Simulation summary

Within DFT (r2SCAN), the (11$\bar{2}$2) surface of In$_{3}$MgY$_{5}$ [P6$_{3}$/mcm] is found to have a work function of 3.5 eV.
Within r2SCAN, for the best-conducting or the mean polarisation, MnLaPN [P4/nmm] (remark: above a zero of ε1 at 1.06 eV that is too damped to count) is found to have an energy of the lowest plasmon for the best-conducting or the mean polarisation of 14.05 eV.